Simulation summary

When a thin (110)-oriented layer of In (indium) (slab thickness of about 13 Å) is calculated with DFT-r2SCAN, the electronic density of states near the Fermi level (within about 0.2 eV) is 0.548 states/eV per atom. When the (010) face of Nb-W-Mo compound Nb2WMo (Cmm2, no. 35) (t_film = 9.2 Å) is calculated with DFT-PBE, the electronic density of states near the Fermi level (within about 0.2 eV) is 0.914 states/eV per atom. When the (10-10) face of Mo-Re compound MoRe (R-3m, no. 166) (t_film = 4.8 Å) is calculated with DFT-PBEsol, the electronic density of states near the Fermi level (within about 0.2 eV) is 1.221 states/eV per atom. When In2BPSb2 (P3m1, no. 156) is calculated with DFT-PBEsol, the electronic density of states near the Fermi level (within about 0.2 eV) is 0.146 states/eV per atom. When the (100) face of Pt-Ni-Al compound PtNiAl2 (Pmn2_1, no. 31) (t_film = 4.1 Å) is calculated with DFT (LDA) (remark: doubtful), the electronic density of states near the Fermi level (within about 0.2 eV) is 0.370 states/eV per atom. When the (10-10) face of vanadium tungsten carbide (V2WC3) (P-62c, no. 190) (t_film = 8.5 Å) is calculated with DFT-PBEsol, the electronic density of states near the Fermi level (within about 0.2 eV) is 0.514 states/eV per atom. We ran DFT-PBE on the (11-20) face of zirconium molybdenum nitride (ZrMoN2) (P-6m2, no. 187) (t_film = 4.5 Å) and found that its electronic density of states near the Fermi level (within about 0.2 eV) is 0.585 states/eV per atom. We ran WC on the (0001) surface of hcp Gd (P63/mmc) (8.7 Å film) (remark: doubtful) and found that its electronic density of states near the Fermi level (within about 0.2 eV) is 3.329 states/eV per atom and its spin polarisation near the Fermi level is -27.40 %. When the (100) surface of Fe2As (P4/nmm) (8.9 Å film) is calculated with DFT-PBEsol, the electronic density of states near the Fermi level (within about 0.2 eV) is 0.964 states/eV per atom, the spin polarisation near the Fermi level is -30.46 % and the maximum local spin moment is 2.549 Bohr magnetons. We ran DFT-PBE on Ni2GeSi(010) surface (Pmn2_1, no. 31) (t_film = 5.4 Å) and found that its electronic density of states near the Fermi level (within about 0.2 eV) is 0.807 states/eV per atom. We ran DFT-PBE on Zr4CN3(010) surface (C2/m, no. 12) (t_film = 4.8 Å) and found that its electronic density of states near the Fermi level (within about 0.2 eV) is 0.645 states/eV per atom. When a free-standing 2D crystal of niobium tungsten selenide (NbWSe4) (C2/m, no. 12) (layer count 1) is calculated with PBE+D3(BJ), the electronic density of states near the Fermi level (within about 0.2 eV) is 0.598 states/eV per atom. When the (001) surface of orthorhombic NiGe (Pnma) (5.7 Å film) is calculated with DFT (LDA), the electronic density of states near the Fermi level (within about 0.2 eV) is 0.554 states/eV per atom. We ran rVV10 on a thin (010)-oriented layer of titanium vanadium sulfide (TiVS2) (thickness: approx. 12 Å, indexing: ordered cell, substitution: Zr for outermost Ti) and found that its electronic density of states near the Fermi level (within about 0.2 eV) is 0.662 states/eV per atom. We ran DFT (LDA) on rhombohedral bismuth(11-20) surface (R-3m, no. 166) (t_film = 4.6 Å) and found that its electronic density of states near the Fermi level (within about 0.2 eV) is 0.304 states/eV per atom. When the (010) face of Fe-Co-Ni compound Fe3CoNi2 (C2/m, no. 12) (t_film = 7.2 Å) is calculated with DFT-PBEsol, the electronic density of states near the Fermi level (within about 0.2 eV) is 1.098 states/eV per atom, the spin polarisation near the Fermi level is -65.91 % and the maximum local spin moment is 2.976 Bohr magnetons.